PET-MAD-S 1.6 (machine-learned potential) gives rhombohedral InAl4NAs4 (space group R3m) a Hill shear modulus of 40.87 GPa, an isotropic Young's modulus in the Voigt–Reuss–Hill (VRH) scheme of 103.9 GPa, an elastic modulus C11 of 138.3 GPa, an elastic modulus C12 of 46.10 GPa, an elastic modulus C13 of 39.05 GPa and an elastic modulus C33 of 155.7 GPa.
r2SCAN0 gives tetragonal ordered MgS0.5Te0.5 (space group I-42d) (at 3 GPa) a calculated energy gap of 4.46 eV.
DFT-HSE06 predicts that Cs2PbCl2At2 (space group I4/mmm) (-1% uniaxial strain along [110]) has a calculated energy gap of 3.08 eV.
rev-vdW-DF2 gives cubic Mg3GeO (space group Pm-3m) a Hill shear modulus of 59.80 GPa, an isotropic Young's modulus in the Voigt–Reuss–Hill (VRH) scheme of 143.6 GPa, an elastic modulus C11 of 160.7 GPa, an elastic modulus C12 of 39.60 GPa, an elastic modulus C44 of 59.31 GPa and a Poisson's ratio (Hill) of 0.201.
revM06 predicts that LiBa2AgP2 (space group P-6m2) has a calculated energy gap of 2.40 eV.
MACE-MPA-0 (machine-learned potential) gives hexagonal Ag3In2Ge (space group P6/mmm) a volume per atom of 23.0 A^3/atom.
DFT-r2SCAN gives orthorhombic CuBiTiS4 (space group Imma) a lowest zone-center optical phonon frequency (negative if imaginary) of 41.47 cm-1.
DFT-PBEsol predicts that tetragonal W2TiB2 (space group P4/mbm) has a heat of formation of -0.62 eV atom⁻¹.
DFT-PBEsol gives orthorhombic CsCoS2 (space group Immm) (-3.6% [001] uniaxial strain, lateral dimensions fixed) a lowest zone-center optical phonon frequency (negative if imaginary) of 30.83 cm-1.
DFT-HSE06 predicts that trigonal ordered CuS0.25Se0.25Te0.5 (space group P3m1) (+2% (10-10) biaxial strain) has a calculated energy gap of 0.00 eV.
HSEsol gives tetragonal ordered MgSi0.5Ge0.5As2 (space group I-4) a calculated energy gap of 1.78 eV.
When Ta2O5 (phase not stated) is measured, the band gap is 3.9 eV. HSE03 gives orthorhombic tantala (Ta2O5) (space group Pmmn) a calculated energy gap of 3.60 eV.
DFT-PBEsol gives monoclinic ordered In0.5Al0.5Te (space group C2/m) a lowest zone-center optical phonon frequency (negative if imaginary) of -35.08 cm-1.
PBEsol0 predicts that triclinic NaCuHgSiSSe3 (space group P1) has a calculated min. direct gap of 2.175 eV.
PBEsol+D3(BJ) predicts that rhombohedral RbNa2BiBr6 (space group R3) has a direction-averaged hole mass mh (harmonic mean) of 2.681 m_e.
GFN1-xTB (tight binding) predicts that rhombohedral Al4NP3 (space group R3m) (remark: without LO-TO splitting) has an ω_max(Γ) of 513 cm-1.